Simulation summary

AlH(CH3)2* + Ti(CH3)Cl3* -> AlH(CH3)2Cl* + Ti(CH3)Cl2* on γ-TiAl(110) with Al termination; harmonic transition-state theory on rev-vdW-DF2 (remark: this method missed its lab check on barriers); log10 of the forward rate constant in s⁻¹ at 200 °C, per site at unit coverages: 2.7; log10 of the forward rate constant in s⁻¹ at 300 °C, per site at unit coverages: 4.6; log10 of the forward rate constant in s⁻¹ at 400 °C, per site at unit coverages: 5.9
F atom transfer from adsorbed WOF3 to the Si-terminated (112) surface of tetragonal WSi2, leaving WOF2*; harmonic transition-state theory on r²SCAN+rVV10//rev-vdW-DF2 (remark: the same calculation in rev-vdW-DF2 missed its lab check on barriers; no saddle, as the path falls straight to the products); log10 k_fwd (s⁻¹) at 200 °C: 13.0; log10 k_fwd (s⁻¹) at 300 °C: 13.1; log10 k_fwd (s⁻¹) at 400 °C: 13.1; log10(k_rev/s⁻¹) at 300 °C, per site at unit coverages: 7.6